DFT results

Task: estimate the r²SCAN+rVV10 result for the reaction C2H4(g) → C2H4* (addition to dangling bonds; one C atom bonds to each site) at the two atoms of one dimer (bare Ge and bare Ge) on otherwise hydrogen-terminated Si(001) 2x1 surface (surface supercell of 2.36 nm²).
Answer: zero-point correction to the activation barrier (from the adsorbed state) -0.02 eV, zero-point correction to the transition-state energy (relative to the separated reactants) 0.05 eV, zero-point correction to the adsorption energy before reaction 0.07 eV and zero-point correction to the reaction energy (from the separated reactants to the product) 0.09 eV